Computed values

Within DFT-r2SCAN, an O atom (bonded to 2 Ga and 1 Zn; to 2 Ga and 2 Zn without the defect; 3.04 Å from the defect) at an O vacancy holding one H (charge -1; as H on metal; the missing O was bonded to 1 In, 1 Ga and 1 Zn; nearest metals Zn at 2.2 Å, Ga at 2.2 Å, In at 2.5 Å, Ga at 2.8 Å and Zn at 3.1 Å) in amorphous mixed oxide of indium, gallium and zinc in the atomic proportions 1:4:1 (remark: such values missed their lab check; a learned potential made the glass; it may ionize in a larger cell; metals trap two of the electrons, and in HSE06 such forms are almost never as stable as charge +1) is found to have a ¹⁷O QCC (C_Q) of 5.53 MHz and an asymmetry parameter η of the electric field gradient tensor of 0.07.

An O atom (bonded to 2 Ga and 1 Zn; 3.21 Å from the defect) at an O vacancy (charge 0; the missing O was bonded to 2 Ga and 1 Zn; nearest metals Ga at 1.4 Å, Ga at 1.7 Å, Zn at 2.3 Å, Ga at 3.1 Å and Ga at 3.1 Å) in amorphous Ga-Zn mixed oxide with a molar Ga-to-Zn ratio of 2:1 was studied in DFT-r2SCAN (remark: such values missed their lab check; a learned potential made the glass), where its ¹⁷O QCC (C_Q) equals 5.12 MHz and its asymmetry parameter η of the electric field gradient tensor equals 0.14.

An O atom (bonded to 2 In and 1 Ga; 3.38 Å from the defect) at an O vacancy (charge +2; the missing O was bonded to 2 In and 2 Ga; nearest metals In at 2.0 Å, Ga at 2.3 Å, Ga at 2.4 Å, In at 2.5 Å and In at 3.5 Å) in amorphous In-Ga oxide (In:Ga = 1:2) was studied in LAK on r²SCAN geometries (remark: such values missed their lab check; a learned potential made the glass; the sign means little, as η is near 1), where its ¹⁷O QCC (C_Q) equals -2.58 MHz.

Within DFT-r2SCAN, an O atom (bonded to 4 In; 2.99 Å from the defect) at interstitial H (charge +1; as a hydroxyl; nearest metals Zn at 2.5 Å, Zn at 2.5 Å, Zn at 2.6 Å, In at 2.7 Å and In at 3.2 Å) in amorphous In-Ga-Zn oxide (In:Ga:Zn = 2:1:3) (remark: such values missed their lab check; a learned potential made the glass; includes a lasting rearrangement of the glass) is found to have a ¹⁷O QCC (C_Q) of 2.68 MHz and an asymmetry parameter η of the electric field gradient tensor of 0.14.

An O atom (bonded to 4 Zn; 3.09 Å from the defect) at an O vacancy (charge +2; the missing O was bonded to 1 Ga and 2 Zn; nearest metals Zn at 1.9 Å, Ga at 2.2 Å, Zn at 2.6 Å, Ga at 3.2 Å and Ga at 3.9 Å) in amorphous Ga-Zn mixed oxide with a molar Ga-to-Zn ratio of 1:2 was studied in LAK on r²SCAN geometries (remark: such values missed their lab check; a learned potential made the glass; includes a lasting rearrangement of the glass), where its ¹⁷O QCC (C_Q) equals 1.54 MHz.

Within DFT-r2SCAN, an O atom (bonded to 3 In; 3.97 Å from the defect) at interstitial H (charge -1; as H on metal; nearest metals In at 1.9 Å, In at 2.2 Å, In at 2.7 Å, In at 2.8 Å and Ga at 2.9 Å) in amorphous mixed oxide of indium, gallium and zinc in the atomic proportions 3:2:1 (remark: such values missed their lab check; a learned potential made the glass; usually not the lowest form at this charge) is found to have a ¹⁷O QCC (C_Q) of 4.43 MHz and an asymmetry parameter η of the electric field gradient tensor of 0.46.

An O atom (bonded to 1 Ga and 3 Zn; 3.28 Å from the defect) at interstitial H (charge -1; as a hydroxyl; nearest metals Zn at 2.3 Å, Zn at 2.4 Å, Ga at 2.6 Å, Zn at 2.9 Å and Ga at 2.9 Å) in amorphous Ga-Zn mixed oxide with a molar Ga-to-Zn ratio of 1:1 was studied in HSE06 on r²SCAN geometries (remark: such values missed their lab check; a learned potential made the glass; metals trap two of the electrons; includes a lasting rearrangement of the glass), where its ¹⁷O QCC (C_Q) equals -2.63 MHz.

An O atom (neighbours In at 2.11 Å (which has 6 O), In at 2.11 Å (5 O), In at 2.17 Å (6 O), In at 2.58 Å (4 O); 3.72 Å from the defect) at an O vacancy holding one H (charge -1; as H on metal; the missing O was bonded to 2 In and 2 Zn; nearest metals Zn at 1.9 Å, In at 2.2 Å, In at 2.3 Å, Zn at 2.3 Å and Zn at 3.0 Å) in amorphous In-Ga-Zn oxide (In:Ga:Zn = 3:1:1) was studied in DFT-r2SCAN (remark: such values missed their lab check; a learned potential made the glass; it may ionize in a larger cell; metals trap two of the electrons, and in HSE06 such forms are almost never as stable as charge +1), where its ¹⁷O QCC (C_Q) equals -1.49 MHz and its asymmetry parameter η of the electric field gradient tensor equals 0.23.